When Ni2Al3 (P-3m1, no. 164) (hP5 Ni2Al3-type) is calculated with r2SCAN meta-GGA, the cell length a is 4.002 Å and the cell parameter along the c axis is 4.860 Å. As measured, Ni2Al3 (P-3m1) has a = 4.036, c = 4.901 Å (hexagonal).
We ran DFT-LDA on (Zn, Sn)-codoped AlN in the rocksalt structure (4.17% and 4.17% of cation sites, respectively) (unstressed, disorder represented by a single Al44Zn2Sn2N48 quasirandom cell) (remark: not checked against measurements) and found that its cell length a is 4.052 Å.
When (Ca, Zr) co-doped layered hexagonal GaN with 8.33% Ca and 8.33% Zr on the cation sites, layers held flat (lattice-matched in plane to wurtzite (0001), biaxially strained by +2%, one SQS supercell (Ga40Ca4Zr4N48)) is calculated with r2SCAN meta-GGA (remark: not checked against measurements), the cell length a is 3.339 Å and the cell parameter c is 4.868 Å.
We ran DFT-LDA on Ruddlesden-Popper Ba4Zr3O10 ((001) film at 0% biaxial strain, space group Cmce, the ideal Ruddlesden-Popper cell's axes a ≤ b) (remark: not checked against measurements; its symmetry isn't settled) and found that its a-axis length is 4.150 Å, its unit-cell dimension b is 4.150 Å, its unit-cell edge length c is 29.733 Å, its V_cell/Z is 256.08 Å3 and its average bond angle at anions shared by neighboring octahedra is 173.1 degrees.
We ran GGA-PBEsol on Si-doped rocksalt ZnO with Si on 4.17% of cation sites and charge-compensating cation vacancies on 4.17% (unstressed, disorder represented by a single Zn44Si2O48 quasirandom cell) (remark: not checked against measurements) and found that its cell length a is 4.250 Å.
We ran GGA-PBEsol on layered hexagonal (held flat) ZnO with Be on 25% of the cation sites (clamped to the wurtzite phase's (0001) plane at +3% biaxial strain, one quasi-random Zn36Be12O48 cell) (remark: not checked against measurements) and found that its cell length a is 3.185 Å and its cell parameter c is 4.731 Å.
We ran DFT-LDA on (Be, Ti) co-doped layered hexagonal GaN with 16.7% Be and 16.7% Ti on the cation sites, layers held flat (unstressed, disorder represented by a single Ga32Be8Ti8N48 quasirandom cell) (remark: not checked against measurements) and found that its cell length a is 3.231 Å and its cell parameter c is 4.586 Å.
We ran GGA-PBEsol on perovskite BaZrO3 with 1 Mg for Zr and 2 Ta for Zr in 8 formula units (lowest arrangement found, stress-free, space group P4/m, pseudocubic axes a ≤ b ≤ c) (remark: not checked against measurements) and found that its a-axis length is 4.140 Å, its unit-cell dimension b is 4.142 Å, its unit-cell edge length c is 4.142 Å, its V_cell/Z is 71.03 Å3 and its average bond angle at anions shared by neighboring octahedra is 175.3 degrees.